Calculated properties

## cubic ZrNi4Ga in #216
r²SCAN results
color coordinate L*: 77
color coordinate a*: 2
CIELAB yellow-blue coordinate b*: -3
chroma in the CIE L*a*b* colour space: 4

## orthorhombic Fr3WH7 in #42
r²SCAN results
elastic shear modulus: 8.9 GPa
E: 23.4 GPa
Poisson's ratio ν: 0.31
density: 6.47 g cm⁻³
inverse volume compressibility: 20.4 GPa
universal anisotropy factor A_U: 0.07

## hexagonal Nb6NiAs2 in #189
r²SCAN results
average Bader volume of Nb: 15.8 Å^3
average Bader volume of Ni: 15.0 Å^3
average Bader volume of As: 20.0 Å^3

## orthorhombic LaRh2Pt3 in #65
r²SCAN results
elastic stiffness constant C11: 280 GPa
elastic stiffness constant C12: 145 GPa
elastic stiffness constant C13: 126 GPa
elastic stiffness constant C22: 283 GPa
elastic stiffness constant C23: 124 GPa
elastic stiffness constant C33: 382 GPa

## rhombohedral InSbO3 in #148
r2SCAN+rVV10 results
elastic shear modulus: 23.0 GPa
E: 57.6 GPa
Poisson's ratio ν: 0.25
density: 5.68 g cm⁻³
inverse volume compressibility: 22.6 GPa
universal anisotropy factor A_U: 5.5

## triclinic PdV2S4 in #2
r²SCAN results
elastic stiffness constant C11: 111 GPa
elastic stiffness constant C12: 42.8 GPa
elastic stiffness constant C13: 56.6 GPa
elastic stiffness constant C22: 142 GPa
elastic stiffness constant C23: 56.6 GPa
elastic stiffness constant C33: 136 GPa

## orthorhombic Y5In2Si in #55
r²SCAN results
bulk modulus: 50 GPa

## KNaY2Cl8 in P2/m
r2SCAN+rVV10 shifted to the HSE06 gap results
RI (long-wavelength limit): 1.67
electronic dielectric constant: 2.80
RI at 589 nm: 1.70
Δn (long-wavelength limit): 0.066
double refraction for 589 nm light: 0.073
Abbe number (ν_d): 40

## tetragonal Ag5Zn4Al in #123
r²SCAN results
bulk modulus: 109 GPa

## CaZn4Ga3 in P4/mmm
r²SCAN results
first-neighbor distance r(Ga–Ga): 2.43 Å
Zn–Ga nearest-neighbor distance: 2.54 Å
Ca–Ga nearest-neighbor distance: 3.23 Å

## orthorhombic SrAuGa2Al in #44
r²SCAN results
unscreened Drude ħω_p: 5.64 eV
minimum Drude plasma frequency over polarization directions: 5.25 eV
lowest plasmon frequency: 13.14 eV
plasmonic figure of merit −ε′/ε″ at 633 nm: 0.29
solar absorptivity of the opaque material: 38 %
luminous transmittance T_lum for a 10 nm thin film: 23 %

## orthorhombic YNbON2 in #26
HSE results
calculated energy band gap: 2.2 eV

## monoclinic Tl2ThCl6 in #14
r2SCAN+rVV10 results
CBM effective mass: 6.50 mₑ

## Tl2HgPuS4 in P2/m
HSE results
calculated energy band gap: 0.8 eV

## monoclinic C9H7BrN2O4 in #4
r2SCAN+rVV10 results
EFG tensor eigenvalue V_zz for Br: 74.5 ×10²¹ V/m²
asymmetry parameter of the electric field gradient at Br: 0.10
magnitude of e²qQ/h at the Br site: 556 MHz
highest Br NQR frequency: 278 MHz

## monoclinic C7H3NO6U in #14
r2SCAN+rVV10 shifted to the HSE06 gap results
RI (long-wavelength limit): 1.75
electronic dielectric constant: 3.06
RI at 589 nm: 1.79
Δn (long-wavelength limit): 0.199
double refraction for 589 nm light: 0.231
Abbe number (ν_d): 26

## monoclinic Ag2Ga5Al4 in #12
r²SCAN results
color coordinate L*: 95
color coordinate a*: 0.00
CIELAB yellow-blue coordinate b*: 0.00
chroma in the CIE L*a*b* colour space: 0.00

## monoclinic Nb2RhS6 in #12
r2SCAN+rVV10 results
⟨q_Bader⟩(Rh): 0.32 e
⟨q_Bader⟩(Nb): 1.90 e
⟨q_Bader⟩(S): -0.69 e

## monoclinic Ti2VO5(OH) in #14
r2SCAN+U results
electron DOS effective mass: 4.0 mₑ
CB effective density of states at 300 K: 2e+20 cm^-3
energy difference from the first conduction band to the next with the same spin: 0.00 eV
energy separation to the opposite-spin conduction band minimum: 0.29 eV
effective mass of holes: 12 mₑ
m_dh*: 4.7 mₑ

## PbVF5 in I4/m
r2SCAN+U results
spacing between the uppermost valence band and the next one of like spin: 0.00 eV
energy distance to the opposite-spin VBM: 0.00 eV

## TaRhIrZn in I-4m2
r²SCAN results
total DOS at the Fermi energy calculated with SOC: 0.27 per eV per atom
SOC-corrected cohesive energy: 5.82 eV atom⁻¹

## tetragonal Pt5ZnBi in #123
r²SCAN results
unscreened Drude ħω_p: 4.28 eV
lowest plasmon frequency: 22.50 eV
plasmonic figure of merit −ε′/ε″ at 633 nm: 0.31
solar absorptivity of the opaque material: 32 %
luminous transmittance T_lum for a 10 nm thin film: 14 %
hyperbolic window width: 0.00 eV

## Rb3SrCd2F9 in P-3m1
r²SCAN results
electron DOS effective mass: 0.52 mₑ
CB effective density of states at 300 K: 9.4e+18 cm^-3
splitting between the lowest and second-lowest conduction bands: 2.50 eV
effective mass of holes: 1.8 mₑ
m_dh*: 10 mₑ
effective density of states at the valence band edge at 300 K: 7.9e+20 cm^-3

## GdVF6 in Fm-3m
HSE results
calculated energy band gap: 3.6 eV

## B32 LiZn
r²SCAN results
Li–Zn nearest-neighbor distance: 2.64 Å

## VMnNiIr in Pmmm
r²SCAN results
E_f: -0.4 eV atom⁻¹

## monoclinic Sc3AsTe in #11
r²SCAN results
average Bader volume of Sc: 14.6 Å^3
average Bader volume of As: 31.8 Å^3
average Bader volume of Te: 38.0 Å^3

## triclinic yttrium pyrogermanate in #2
r²SCAN results
E_f: -2.8 eV atom⁻¹

## SrPd3Al2 in Cmcm
r²SCAN results
EFG tensor eigenvalue V_zz for Sr: -3.78 ×10²¹ V/m²
asymmetry parameter of the electric field gradient at Sr: 0.63
magnitude of e²qQ/h at the Sr site: 27.9 MHz
highest Sr NQR frequency: 4.50 MHz
EFG tensor eigenvalue V_zz for Al: -0.78 ×10²¹ V/m²
asymmetry parameter of the electric field gradient at Al: 0.74

## hexagonal Ti2MnAl3 in #194
r²SCAN results
magnitude of e²qQ/h at the Mn site: 8.06 MHz
highest Mn NQR frequency: 2.27 MHz
EFG tensor eigenvalue V_zz for Al: -1.37 ×10²¹ V/m²
asymmetry parameter of the electric field gradient at Al: 0.79
magnitude of e²qQ/h at the Al site: 4.86 MHz
highest Al NQR frequency: 1.33 MHz

## monoclinic Ti5Ta2Nb4 in #12
r²SCAN results
elastic shear modulus: 29.7 GPa
E: 82.9 GPa
Poisson's ratio ν: 0.40
density: 8.28 g cm⁻³
inverse volume compressibility: 132 GPa
universal anisotropy factor A_U: 0.13

## astrakhanite-type Na2Cd(SO4)2·4H2O
r²SCAN results
H–O nearest-neighbor distance: 0.98 Å
S–O nearest-neighbor distance: 1.47 Å
Cd–O nearest-neighbor distance: 2.27 Å
Na–O nearest-neighbor distance: 2.35 Å